Simulation summary

[DFT-r2SCAN] GeSi3VW (Cm, #8): average distance from the V site to its 10 nearest neighbors = 2.603 angstrom